DFT results

[HSE06] Lu/Nb co-doped tetragonal ZrO2 (P42/nmc) with 3.12% Lu and 3.12% Nb on the cation sites, cell and ions relaxed to zero stress, single Zr30LuNbO64 SQS cell (remark: the same calculation in r2SCAN+rVV10 missed its lab check): ⟨ε^S⟩, static relative permittivity = 52.4, smallest principal static relative permittivity, strain-clamped = 18.9, ε2^S (static, ε1^S ≤ ε2^S ≤ ε3^S, principal values) = 67.4, maximum principal value of the clamped static dielectric tensor (constant strain) = 70.8
[r2SCAN] amorphous In-Ga-O with In:Ga = 1:1, O atom (bonded to 3 In and 1 Ga at 1.89 to 2.55 Å), no defects, quench #4 (remark: such values missed their lab check; a learned potential made the glass): ¹⁷O quadrupolar coupling constant C_Q = 3.15 MHz, quadrupolar asymmetry = 0.58
[HSE06 at r2SCAN's lattice] zincblende Si0.5Ge0.5, Ga_Si-H_i pair, an ordered alloy, charge 0, Cs symmetry, local vibrational mode: the 3rd highest of 4 found about its light atoms, mostly of atoms other than the defect's H, in a phonon gap (remark: its lab check passed, but had no case like this): harmonic vibrational frequency (64-site supercell, single k-point) = 296 cm⁻¹
[transition-state theory on r2SCAN+rVV10] clean (0001) facet of Ru, reaction Hf(NMe2)4 → Hf(NMe2)3* + NMe2* (Hf(NMe2)4 = tetrakis(dimethylamido)hafnium) at a full inhibitor layer of iodoethane (bound by EtI → C2H4* + I* + ½ H2; 2.5 per nm²), 1.57 nm² surface unit cell, gas-phase pressure of 10 Pa (remark: not checked against measurements; from a constrained structure, not a true saddle; the inhibitors move aside, over an unknown barrier; the product can fall back, so it assumes a further step that takes 1 s; with estimated vibrations): log10 of the net turnover frequency in s⁻¹ at 150 °C, neglecting competing reactions = -19.2, log10 of the net turnover frequency in s⁻¹ at 250 °C, neglecting competing reactions = -19.3, log10 of the net turnover frequency in s⁻¹ at 350 °C, neglecting competing reactions = -19.4